Relaxed structures from a DFT study of Ru(EtCp)2 adsorbed on Ru(10-15) precovered with 5.9 NH per nm²

They can include metastable forms and reference structures, such as a clean host or a free molecule. Learned potentials proposed many of the starting structures, and made any amorphous part.

A slab (C14H28N10Ru101), relaxed in rev-vdW-DF2 with the first 50 atoms held:
153
Lattice="14.2115 0 0 -6.4626 11.9131 0 0 0 27.5" pbc="T T F"
Ru 7.378 0.919 6
Ru 6.086 3.301 6
Ru 4.793 5.684 6
Ru 3.501 8.067 6
Ru 2.208 10.449 6
Ru 0.273 0.148 6.134
Ru -1.02 2.53 6.134
Ru -2.312 4.913 6.134
Ru -3.605 7.296 6.134
Ru -4.897 9.678 6.134
Ru 4.793 1.058 6.803
Ru 3.501 3.441 6.803
Ru 2.208 5.824 6.803
Ru 0.916 8.206 6.803
Ru -0.377 10.589 6.803
Ru 11.899 0.287 6.937
Ru 10.607 2.67 6.937
Ru 9.314 5.053 6.937
Ru 8.022 7.435 6.937
Ru 6.729 9.818 6.937
Ru 2.208 1.198 7.607
Ru 0.916 3.581 7.607
Ru -0.377 5.963 7.607
Ru -1.669 8.346 7.607
Ru -2.962 10.729 7.607
Ru 9.314 0.427 7.741
Ru 8.022 2.81 7.741
Ru 6.729 5.192 7.741
Ru 5.437 7.575 7.741
Ru 4.144 9.957 7.741
Ru -0.377 1.338 8.41
Ru -1.669 3.72 8.41
Ru -2.962 6.103 8.41
Ru -4.254 8.485 8.41
Ru -5.547 10.868 8.41
Ru 6.729 0.567 8.544
Ru 5.437 2.949 8.544
Ru 4.144 5.332 8.544
Ru 2.852 7.714 8.544
Ru 1.559 10.097 8.544
Ru 11.25 1.477 9.214
Ru 9.957 3.86 9.214
Ru 8.665 6.242 9.214
Ru 7.372 8.625 9.214
Ru 6.08 11.008 9.214
Ru 4.144 0.706 9.348
Ru 2.852 3.089 9.348
Ru 1.559 5.471 9.348
Ru 0.267 7.854 9.348
Ru -1.026 10.237 9.348
Ru 8.691 1.63 10.022
Ru 7.354 4 9.976
Ru 6.102 6.378 10.03
Ru 4.806 8.772 10.026
Ru 3.509 11.148 10.022
Ru 1.557 0.842 10.112
Ru 0.278 3.222 10.095
Ru -1.025 5.622 10.12
Ru -2.315 7.98 10.14
Ru -3.611 10.383 10.115
Ru 6.096 1.776 10.799
Ru 4.786 4.144 10.804
Ru 3.489 6.52 10.795
Ru 2.187 8.895 10.806
Ru 0.893 11.28 10.806
Ru 13.172 0.983 10.94
Ru 11.837 3.339 10.918
Ru 10.578 5.769 10.93
Ru 9.282 8.123 10.936
Ru 8.004 10.507 10.923
Ru 3.488 1.847 11.575
Ru 2.15 4.281 11.646
Ru -0.418 9.053 11.573
Ru -1.704 11.377 11.598
Ru 0.908 6.64 11.663
Ru 10.568 1.107 11.81
Ru 9.341 3.486 11.759
Ru 6.704 8.282 11.767
Ru 5.42 10.643 11.764
Ru 8.022 5.89 11.851
Ru 0.963 2.07 12.34
Ru -0.457 4.331 12.319
Ru -2.926 9.215 12.36
Ru -4.196 11.631 12.353
Ru 7.995 1.213 12.462
Ru 5.367 6.061 12.536
Ru -1.565 6.851 12.471
Ru 4.08 8.366 12.482
Ru 2.794 10.797 12.474
Ru 6.61 3.59 12.633
Ru 12.561 2.175 13.214
N 8.321 4.41 13.2
Ru 11.326 4.571 13.208
Ru 9.97 7.02 13.223
Ru 8.719 9.357 13.211
Ru 7.446 11.78 13.172
Ru 5.457 1.434 13.332
Ru 4.115 3.76 13.297
Ru 2.961 6.217 13.251
Ru 1.566 8.504 13.333
Ru 0.265 10.972 13.376
N 2.109 3.365 13.527
N 0.208 6.971 13.559
C 4.284 11.677 13.882
N -1.229 3.887 14.144
N -2.628 6.306 14.122
Ru 7.279 7.309 14.086
N -3.809 8.761 14.107
N -5.112 11.164 14.063
H 8.598 4.599 14.167
C 5.533 10.927 14.171
H 8.909 1.923 14.341
H 1.568 3.836 14.269
H 0.291 6.264 14.307
H 5.513 9.84 14.287
H 3.358 11.132 14.301
N 5.655 3.141 14.396
C 10.926 1.121 14.466
N 5.95 0.211 14.73
N 0.855 9.631 14.695
H -3.445 8.957 15.049
H -4.724 11.316 15.004
C 6.394 11.753 15.008
C 12.22 1.15 15.117
C 9.757 1.863 15.067
H -0.951 4.061 15.121
H -2.247 6.535 15.05
H 10.044 2.917 15.245
H 4.155 5.974 15.285
H 5.957 3.238 15.371
H 0.208 9.345 15.445
H 6.351 0.423 15.654
H 7.047 4.851 15.81
H 3.636 8.401 15.83
H 7.027 11.342 15.802
H 12.437 1.835 15.942
C 7.121 5.933 15.878
H 9.339 6.268 16.018
C 8.333 6.679 15.978
C 6.007 6.837 15.967
C 7.976 8.064 16.069
C 6.551 8.158 16.061
H 8.902 0.179 16.169
C 4.571 6.465 16.199
H 8.661 8.898 16.185
H 5.977 9.071 16.186
C 9.254 1.206 16.357
C 3.685 7.633 16.619
H 8.413 1.78 16.779
H 2.654 7.291 16.792
H 4.548 5.675 16.972
H 10.049 1.16 17.117
H 4.05 8.102 17.546

A slab (H10N10Ru100), relaxed in rev-vdW-DF2 with the first 50 atoms held:
120
Lattice="14.2115 0 0 -6.4626 11.9131 0 0 0 27.5" pbc="T T F"
Ru 7.378 0.919 6
Ru 6.086 3.301 6
Ru 4.793 5.684 6
Ru 3.501 8.067 6
Ru 2.208 10.449 6
Ru 0.273 0.148 6.134
Ru -1.02 2.53 6.134
Ru -2.312 4.913 6.134
Ru -3.605 7.296 6.134
Ru -4.897 9.678 6.134
Ru 4.793 1.058 6.803
Ru 3.501 3.441 6.803
Ru 2.208 5.824 6.803
Ru 0.916 8.206 6.803
Ru -0.377 10.589 6.803
Ru 11.899 0.287 6.937
Ru 10.607 2.67 6.937
Ru 9.314 5.053 6.937
Ru 8.022 7.435 6.937
Ru 6.729 9.818 6.937
Ru 2.208 1.198 7.607
Ru 0.916 3.581 7.607
Ru -0.377 5.963 7.607
Ru -1.669 8.346 7.607
Ru -2.962 10.729 7.607
Ru 9.314 0.427 7.741
Ru 8.022 2.81 7.741
Ru 6.729 5.192 7.741
Ru 5.437 7.575 7.741
Ru 4.144 9.957 7.741
Ru -0.377 1.338 8.41
Ru -1.669 3.72 8.41
Ru -2.962 6.103 8.41
Ru -4.254 8.485 8.41
Ru -5.547 10.868 8.41
Ru 6.729 0.567 8.544
Ru 5.437 2.949 8.544
Ru 4.144 5.332 8.544
Ru 2.852 7.714 8.544
Ru 1.559 10.097 8.544
Ru 11.25 1.477 9.214
Ru 9.957 3.86 9.214
Ru 8.665 6.242 9.214
Ru 7.372 8.625 9.214
Ru 6.08 11.008 9.214
Ru 4.144 0.706 9.348
Ru 2.852 3.089 9.348
Ru 1.559 5.471 9.348
Ru 0.267 7.854 9.348
Ru -1.026 10.237 9.348
Ru 8.672 1.623 10.016
Ru 7.391 3.989 10.019
Ru 6.102 6.4 10.023
Ru 4.795 8.769 9.995
Ru 3.517 11.159 10.045
Ru 1.571 0.836 10.101
Ru 0.248 3.235 10.129
Ru -1.028 5.601 10.129
Ru -2.322 8.006 10.107
Ru -3.621 10.372 10.107
Ru 6.079 1.761 10.786
Ru 4.765 4.135 10.78
Ru 3.488 6.521 10.799
Ru 2.21 8.894 10.79
Ru 0.892 11.295 10.786
Ru 13.164 0.975 10.936
Ru 11.905 3.375 10.936
Ru 10.597 5.734 10.921
Ru 9.295 8.139 10.95
Ru 8.036 10.528 10.951
Ru 3.443 1.894 11.611
Ru 2.133 4.246 11.562
Ru 0.872 6.629 11.594
Ru -0.436 9.004 11.605
Ru -1.725 11.402 11.579
Ru 10.627 1.084 11.842
Ru 9.293 3.548 11.841
Ru 7.968 5.853 11.782
Ru 6.75 8.231 11.767
Ru 5.411 10.676 11.859
Ru 0.938 1.985 12.312
Ru -1.716 6.858 12.317
Ru -2.976 9.195 12.324
Ru -4.242 11.562 12.327
Ru -0.279 4.476 12.359
Ru 5.435 5.996 12.444
Ru 6.562 3.677 12.543
Ru 2.73 10.735 12.536
Ru 7.895 1.204 12.633
Ru 4.067 8.319 12.642
Ru 9.992 6.965 13.093
Ru 8.813 9.384 13.097
Ru 7.474 11.797 13.111
N 9.541 2.09 13.195
Ru 12.655 2.18 13.21
Ru 11.292 4.654 13.201
N 5.765 9.196 13.209
Ru 5.457 1.479 13.329
Ru 4.141 3.777 13.306
Ru 2.82 6.187 13.309
Ru 1.626 8.566 13.335
Ru 0.293 10.938 13.313
N 11.902 0.274 13.439
N 9.279 5.05 13.422
N -1.239 3.971 14.037
H 9.866 2.266 14.156
H 6.063 9.371 14.177
H 11.378 0.014 14.284
H 8.789 4.768 14.282
N 6.948 0.695 14.374
N 5.729 3.194 14.358
N 3.158 7.815 14.393
N 1.854 10.258 14.352
N 3.335 4.893 14.659
H -0.806 4.204 14.938
H 7.25 0.842 15.345
H 6.024 3.314 15.334
H 2.118 10.412 15.331
H 3.441 8.004 15.362
H 3.807 5.144 15.539
